Calculated properties

* NbMn<sub>2</sub>Pt<sub>9</sub> [P4/mmm]: r2SCAN modulus of rigidity 96.8 GPa, Young's modulus 256 GPa, Poisson coefficient 0.32, ρ 17.8 g/cc, hydrostatic bulk modulus 239 GPa, elastic anisotropy (universal index) 0.34
* Co<sub>4</sub>Ni<sub>15</sub>Zn [P4/mmm]: r2SCAN magnetic moment at the Zn site -0.04 Bohr magnetons
* Pd<sub>6</sub>AuZn [C2/m]: r2SCAN average interband contribution to Im(ε) in the 800–2500 nm range 48
* Zr3Pd2Zn [P4/mmm]: r2SCAN Zn quadrupolar coupling magnitude 3.93 MHz, highest NQR transition frequency for Zn 1.18 MHz
* Nb2VRu5B2 [P4/mbm]: r2SCAN average Nb Bader charge 1.36 e, average V Bader charge 1.14 e, average Ru Bader charge -0.65 e, average B Bader charge -0.29 e
* Ho2Ti2O5S2 [I4/mmm]: r2SCAN in-plane (ab) electron effective mass 0.61 m_e
* ordered Mg<sub>0.2</sub>Cd<sub>0.8</sub>O [I4/mmm]: r2SCAN average Bader volume per Mg atom 5.3 Å3, average Bader volume per Cd atom 13.6 Å3, average Bader volume per O atom 12.9 Å3
* C<sub>18</sub>H<sub>12</sub>CuKN<sub>2</sub>O<sub>2</sub> [P-1]: r2SCAN+rVV10 formation energy -0.14 eV atom⁻¹
* RbAgSb2S4 [C2/c]: r2SCAN+rVV10 bulk modulus 21 GPa
* Tl<sub>2</sub>BaPaSe<sub>4</sub> [P2/m]: r2SCAN+rVV10 atomic volume 32.3 Å^3/atom
* K<sub>2</sub>Na<sub>2</sub>Eu<sub>4</sub>Nb<sub>2</sub>O<sub>13</sub> [C2/c]: r2SCAN shortest Nb–O bond length 1.84 angstrom, shortest Na–O bond length 2.26 angstrom, shortest Eu–O bond length 2.34 angstrom, shortest K–O bond length 2.80 angstrom
* KSn<sub>2</sub>VF<sub>8</sub> [P-1]: r2SCAN+U+rVV10 atomic volume 15.5 Å^3/atom
* Rb<sub>3</sub>Ru<sub>2</sub>Cl<sub>9</sub> [P6<sub>3</sub>/mmc]: r2SCAN+rVV10 electron DOS effective mass 5.4 m_e, conduction band effective density of states N<sub>c</sub> at 300 K 3.2e+20 per cm³, energy difference between the first and second conduction bands 0.00 eV, effective mass of holes 5.4 m_e, valence-band density-of-states effective mass 7.9 m_e, N<sub>V</sub> (300 K) 5.5e+20 per cm³
* MgBeTe<sub>2</sub> [Pmn2<sub>1</sub>]: r2SCAN+rVV10 modulus of rigidity 22.5 GPa, Young's modulus 58.2 GPa, Poisson coefficient 0.30, ρ 4.36 g/cc, hydrostatic bulk modulus 47.2 GPa, elastic anisotropy (universal index) 0.66
* omega-Ti: r2SCAN real part of the dielectric function at 633 nm 1.3, dielectric loss factor ε″ at 633 nm wavelength 30
* YFe<sub>2</sub>GeSi [I4mm]: r2SCAN formation energy -0.53 eV atom⁻¹
* CsMgFe<sub>2</sub>Cl<sub>8</sub> [P-1]: r2SCAN+U+rVV10 average Cs Bader charge 0.89 e, average Mg Bader charge 1.74 e, average Fe Bader charge 1.47 e, average Cl Bader charge -0.70 e
* Bi<sub>3</sub>AuO<sub>7</sub> [C222<sub>1</sub>]: r2SCAN formation energy -0.84 eV atom⁻¹
* Ag<sub>2</sub>HgSiTe<sub>4</sub> [I-42m]: GW (G0W0 from HSE06) calculated direct gap E<sub>g</sub>^dir 0.88 eV, quasiparticle weight at the valence band maximum 0.76, Z<sub>CBM</sub> 0.78, calculated electronic band gap E<sub>g</sub> with SOC included 0.70 eV, calculated direct band gap with SOC 0.70 eV
* Pd<sub>3</sub>Cu<sub>2</sub>Ag [P4/mmm]: r2SCAN shortest Pd–Cu bond length 2.60 angstrom, Ag–Ag nearest-neighbor distance 2.81 angstrom
* Ba<sub>4</sub>AsI<sub>2</sub>Cl [P2/m]: r2SCAN+rVV10 ρλ figure of merit along the worst transport axis 36.4 ×10⁻¹⁶ Ω m²
* PtRh5Se8 [F-43m]: r2SCAN atomic volume 19.7 Å^3/atom
* Tl2BaWF8 [P-1]: r2SCAN+U electron DOS effective mass 8.8 m_e, conduction band effective density of states N<sub>c</sub> at 300 K 6.6e+20 per cm³, CB1–CB2 separation within the CBM spin channel 0.24 eV, valence-band density-of-states effective mass 22 m_e, N<sub>V</sub> (300 K) 2.7e+21 per cm³, ΔE to next VB (same spin) 0.26 eV
* La<sub>2</sub>PdSn<sub>2</sub> [C2/m], Mössbauer signal from 119Sn nuclei: r2SCAN site-averaged isomer shift δ<sub>IS</sub> (CaSnO<sub>3</sub> or SnO<sub>2</sub> reference) 1.86 mm/s